When AlMe2(OiPr) adsorbed on bare MgO(100) (coverage 0.71 per nm², intact) is calculated with HSE06-D3//r2SCAN+rVV10 (remark: not checked against measurements; counts from the monomer, though the vapour can be largely dimers), the E_ads (negative for stable adsorption) is -3.03 eV.

When hexafluorobutadiene adsorbed on bare Si(100), with buckled dimers (p(2×2)) (coverage 0.85 per nm², intact) is calculated with ωB97M-V//r2SCAN+rVV10 (remark: the same calculation in r2SCAN+rVV10 missed its lab check), the E_ads (negative for stable adsorption) is -3.61 eV.

We ran vdW-DF2 on NH₂ on the bare (010) surface of orthorhombic NiSi (Pnma, b the shortest lattice parameter) (coverage 0.89 per nm², intact) (remark: not checked against measurements; the thin slab distorts; the surface is metastable, as it has a lower form) and found that its E_ads (negative for stable adsorption) is -3.07 eV.

We ran RPBE-D3//r2SCAN+rVV10 on atomic O adsorbed on hydroxylated monoclinic HfO₂(001), with 7.6 bridging OH per nm² (coverage 0.95 per nm²) (remark: not checked against measurements) and found that its E_ads (negative for stable adsorption) is -2.16 eV and its adsorption energy with respect to 1/2 O₂(g) is 0.74 eV.